Formula & Symmetry & System & Theory & Remark & DOS within ~0.4 eV of E_F [states/eV per atom] & Spin polarisation of the electronic states near the Fermi level [%] & Total spin magnetic moment of the cell [μB] & Highest spin magnetic moment among all atomic sites [μB] \\
\hline
TaMn₂Ge & P4/mmm & Ga-on-Ge substitution (GaGe), 25% Ga doping & HISS & doubtful: the cells may be in different spin or electronic states, so their differences needn't come from the stated change & 0.278 & 39.22 & 19.6 & 3.326 \\